DFT-PBEsol predicts that LaAg4Ga2 in I4/mmm has an electrical resistivity at 300 K of 29.2 uOhm cm.

DFT-PBEsol gives tetragonal CaIr2Ti in P4/mmm, tetragonal an electrical resistivity at 300 K of 5.3 uOhm cm.

DFT-PBEsol predicts that BaMg2ZnGa in I4mm has an electrical resistivity at 300 K of 31.0 uOhm cm.

DFT-r2SCAN gives cubic CuHfNi4 in F-43m, cubic (keeping the TaNi4Cu lattice) an electrical resistivity at 300 K of 12.2 uOhm cm.